Simulation summary

We ran HSE06+SOC on hole-type charge carriers in zinc-blende cadmium monosulfide and found that its Seebeck coefficient at 900 K and a carrier concentration of 1e+18 cm⁻³ is 741 μV/K, its Seebeck coefficient at 900 K and a carrier concentration of 1e+19 cm⁻³ is 543 μV/K, its Seebeck coefficient at 900 K and a carrier concentration of 1e+20 cm⁻³ is 346 μV/K and its Seebeck coefficient at 900 K and a carrier concentration of 1e+21 cm⁻³ is 164 μV/K.

When Mo₃WSe₄S₄ (P3m1, trigonal) (temp. 600 K) is calculated with r²SCAN+rVV10, the median vg (heat carriers, lowest-κ direction) is 1.4 km/s and the median τph (heat carriers, lowest-κ direction) is 60 ps.

When holes in alpha-B (R-3m) is calculated with HSE06+SOC, the Seebeck coefficient at 900 K and a carrier concentration of 1e+18 cm⁻³ is 539 μV/K, the Seebeck coefficient at 900 K and a carrier concentration of 1e+19 cm⁻³ is 343 μV/K and the Seebeck coefficient at 900 K and a carrier concentration of 1e+20 cm⁻³ is 166 μV/K.

When gamma-manganese tetraphosphide is calculated with r²SCAN+SOC (remark: The undoped crystal's own electrons and holes change the coefficient by 10 μV/K or more up to 10¹⁸ per cm³ at 600 K and up to 10¹⁹ at 900 K, and the second set's often at heavier doping and lower temperature too. Those values hang on the gap, and on giving electrons and holes the same relaxation time. r2SCAN usually makes a gap too narrow. HSE06 gives these bands a gap of 1.70 eV), the intrinsic σ/τ at 600 K is 0.0077 ×10¹⁸ per Ω m s and the intrinsic σ/τ at 900 K is 0.13 ×10¹⁸ per Ω m s.

When hole-type charge carriers in rubidium metaborate (R-3c, rhombohedral) is calculated with r²SCAN+SOC (remark: The holes are so heavy that they may hop rather than move in bands, which the calculation assumes), the maximum power factor per unit relaxation time (PF/τ) at room temperature is 5.1 ×10¹⁰ W/(m K² s), the maximum power factor per unit relaxation time (PF/τ) at 600 K is 5.0 ×10¹⁰ W/(m K² s) and the maximum power factor per unit relaxation time (PF/τ) at 900 K is 4.0 ×10¹⁰ W/(m K² s).

We ran r2SCAN on Al₅C₃N (P6₃mc, hexagonal) (temp. 600 K) and found that its κL is 11 W/(m·K), its isotopically pure lattice thermal conductivity is 12 W/(m·K), its lattice thermal conductivity of a polycrystal with 100 nm grains is 9.0 W/(m·K), its lattice component of thermal diffusivity is 3.6 mm²/s, its volumetric heat capacity at constant volume is 3.23 MJ/(m³ K) and its anharmonic phonon linewidth as a percentage of phonon frequency (weighted by heat capacity) is 2.1.

When Ta5Ni4P4 (I4/m) is calculated with r2SCAN, the lattice vibrational free energy at 50 K is 42 meV per atom, the lattice vibrational free energy at 100 K is 40 meV per atom, the lattice vibrational free energy at 200 K is 26 meV per atom, the lattice vibrational free energy at 298 K is 3 meV per atom, the lattice vibrational free energy at 600 K is -110 meV per atom and the lattice vibrational free energy at 1000 K is -318 meV per atom.

We ran r2SCAN on GaMn (R-3m, rhombohedral) and found that its mean on-site interatomic force constant (IFC) for Mn is 126 N/m and its mean on-site interatomic force constant (IFC) for Ga is 92 N/m.

When electrons in CdSnSbAs (Cc) is calculated with r²SCAN+SOC (remark: The undoped crystal's own electrons and holes change the coefficient by 10 μV/K or more up to 10¹⁸ per cm³ at 300 K, up to 10¹⁸ at 600 K and up to 10¹⁹ at 900 K, and the second set's often at heavier doping and lower temperature too. Those values hang on the gap, and on giving electrons and holes the same relaxation time. r2SCAN usually makes a gap too narrow. HSE06 gives these bands a gap of 0.09 eV), the maximum power factor per unit relaxation time (PF/τ) at room temperature is 0.95 ×10¹⁰ W/(m K² s), the maximum power factor per unit relaxation time (PF/τ) at 600 K is 8.4 ×10¹⁰ W/(m K² s) and the maximum power factor per unit relaxation time (PF/τ) at 900 K is 27 ×10¹⁰ W/(m K² s).

We ran r²SCAN+SOC on electrons in CuGaO2 (Pna21) (remark: The undoped crystal's own electrons and holes change the coefficient by 10 μV/K or more up to 10¹⁹ per cm³ at 600 K and up to 10¹⁹ at 900 K, and the second set's often at heavier doping and lower temperature too. Those values hang on the gap, and on giving electrons and holes the same relaxation time. r2SCAN usually makes a gap too narrow. HSE06 gives these bands a gap of 1.53 eV) and found that its Seebeck coefficient at room temperature and a carrier concentration of 1e+18 cm⁻³ is -478 μV/K, its Seebeck coefficient at room temperature and a carrier concentration of 1e+19 cm⁻³ is -283 μV/K, its Seebeck coefficient at room temperature and a carrier concentration of 1e+20 cm⁻³ is -109 μV/K and its Seebeck coefficient at room temperature and a carrier concentration of 1e+21 cm⁻³ is -22 μV/K.

When perovskite lanthanum tungsten nitride is calculated with r2SCAN, the polar double-well depth (upper bound) is 42.7 meV per atom and the energy difference ΔE (non-polar reference minus polar structure) is 42.7 meV per atom.

When K2MnP2S6 (P21/c) is calculated with r²SCAN+rVV10, the lattice vibrational free energy at 50 K is 42 meV per atom, the lattice vibrational free energy at 100 K is 37 meV per atom, the lattice vibrational free energy at 200 K is 18 meV per atom, the lattice vibrational free energy at 298 K is -11 meV per atom, the lattice vibrational free energy at 600 K is -139 meV per atom and the lattice vibrational free energy at 1000 K is -367 meV per atom.

We ran r2SCAN on PdBaO₃ (P6₃cm, hexagonal) and found that its strongest IR peak position is 459 cm⁻¹, its band strength A of the most intense IR absorption is 1583 km/mol, its sum of infrared (IR) band intensities is 2825 km/mol and its maximum polar LO phonon wavenumber is 617 cm⁻¹.

When CuSnF6 (C2/c) is calculated with r2SCAN, the average vibrational frequency of the copper atoms is 206 cm⁻¹, the average vibrational frequency of the tin atoms is 216 cm⁻¹ and the average vibrational frequency of the fluorine atoms is 306 cm⁻¹.

When SnIrS (P21/c) (at 600 K) is calculated with r2SCAN, the a-axis phonon thermal conductivity κph is 4.4 W/(m·K), the lattice thermal conductivity κl in the b direction is 5.3 W/(m·K) and the lattice thermal conductivity along the c axis is 4.8 W/(m·K).

We ran r²SCAN+SOC on electrons in the conduction band of lanthanum zirconium oxide (C2/m, monoclinic) and found that its Seebeck coefficient at room temperature and a carrier concentration of 1e+18 cm⁻³ is -416 μV/K, its Seebeck coefficient at room temperature and a carrier concentration of 1e+19 cm⁻³ is -224 μV/K and its Seebeck coefficient at room temperature and a carrier concentration of 1e+20 cm⁻³ is -74 μV/K.